Computed values

Task: estimate the HSE result for V_O with added N near the a-Al$_2$O$_3$/a-InGa$_3$Zn$_2$O$_8$ interface (distance from interface 1 into the amorphous Al$_2$O$_3$: 1.2 Å) (remark: one site in one model; shallow levels aren't counted; includes a wider rearrangement of the stack; a charge that is stable in HSE06 wasn't tried in r2SCAN).
Answer: equilibrium trap charge state with E$_F$ at E$_v$ of a-InGa$_3$Zn$_2$O$_8$ 3 e and thermodynamically stable charge state for E$_F$ at the a-InGa$_3$Zn$_2$O$_8$ CBM -1 e

Task: estimate the HSE result for an O vacancy near the interface of amorphous HfO2 on amorphous InGa3Zn2O8 (2.5 Å into the amorphous InGa3Zn2O8 from interface 1) (remark: one site in one model; shallow levels aren't counted; includes a wider rearrangement of the stack; a lower structure may be missing).
Answer: equilibrium trap charge state with E$_F$ at E$_v$ of a-InGa$_3$Zn$_2$O$_8$ 2 e and thermodynamically stable charge state for E$_F$ at the a-InGa$_3$Zn$_2$O$_8$ CBM 0.00 e